First-principles data

| compound | symmetry | system | lab value | theory | remark | result |
|---|---|---|---|---|---|---|
| Bi$_{2}$Te$_{2}$S | R3m, rhombohedral | sheet, 1 layer | - | PBE+D3(BJ) | doubtful | electron affinity 4.07 eV |
| W3S4Se2 | Cm | sheet, 1 layer | - | LAK | doubtful | ionization potential 5.38 eV |
| ordered CdSe$_{0.5}$Te$_{0.5}$ | P3m1, trigonal | (11$\bar{2}$0) slab, 9.1 Å film | - | DFT (PBE) | - | calculated smallest direct gap 1.482 eV |
| AlGa7P7Sb | Cm | - | - | SevenNet-0 (machine-learned potential) | - | bulk modulus 71 GPa |
| TiGeSi | Fdd2, orthorhombic | (100) slab, 6.2 Å film | - | DFT (PBE) | - | surface energy 1.78 J/m² |
| palladium thiophosphate (Pd$_{3}$P$_{2}$S$_{8}$) | P$\bar{3}$m1, trigonal | sheet, 2 layers | - | PET-OMat-S+D3(BJ) (machine-learned potential) | - | cleavage energy 0.51 J/m² |
| Zr$_{2}$InC MAX phase | P6$_{3}$/mmc, hexagonal | - | a = 3.34, c = 14.91 Å (MAX phase) | r2SCAN meta-GGA | - | lattice constant a 3.364 Å; lattice constant c 15.04 Å |
| Ta$_{3}$Ge$_{2}$Si$_{4}$ | C2, monoclinic | - | - | r2SCAN meta-GGA | - | density of states within about 0.4 eV of the Fermi level 0.293 states/eV per atom |
| ordered Hf$_{0.8}$Zr$_{0.2}$N | Immm, orthorhombic | (010) slab, 9.1 Å film | - | rev-vdW-DF2 | doubtful: it includes the strain energy of another functional's geometry | surface energy 1.95 J/m² |
| ordered Sn$_{0.25}$Si$_{0.75}$ | P$\bar{4}$m2, tetragonal | bismuth-on-tin substitution, 1 in 8 | - | r2SCAN meta-GGA | - | substitution energy 1.23 eV |
| ordered Hf$_{0.5}$Zr$_{0.5}$Si | P2$_{1}$/m, monoclinic | (010) slab, 3.8 Å film | - | DFT (PBE) | - | mean distance to the nearest neighbour 2.579 Å; distance between the film's outermost nuclei 2.137 Å; shortest distance between two atoms 2.435 Å |
| AgTaS3 | Cmcm | neutral Cu interstitial, 30-atom cell | - | DFT (PBE) | doubtful | density of states within about 0.4 eV of the Fermi level 0.128 states/eV per atom |
| lithium oxide (Li$_{2}$O) | R$\bar{3}$m, rhombohedral | nitrogen-on-oxygen substitution, under +2% of biaxial strain in the (111) plane, 12.5% N | - | r2SCAN meta-GGA | - | lattice constant a 3.291 Å; lattice constant c 7.983 Å; mean distance from the doped site to its 8 nearest neighbours 2.050 Å; change in volume per atom 1.971 % |
| WMo$_{3}$S$_{6}$Se$_{2}$ | P3m1, trigonal | neutral molybdenum monovacancy (site 2 of 3), 36-atom cell | - | PBE+D3(BJ) | - | mean outward shift of the defect site's first shell of neighbours -0.009 Å; largest shift of a host atom 0.181 Å |
| RuCuAl$_{4}$ | R$\bar{3}$m, rhombohedral | indium-on-aluminum substitution (10-fold site), 1 in 16 | - | DFT (PBEsol) | - | substitution energy 0.90 eV |
| WSSe | P$\bar{3}$m1, trigonal | sheet, 5 layers | - | vdW-DF-cx | doubtful | electron affinity 4.32 eV |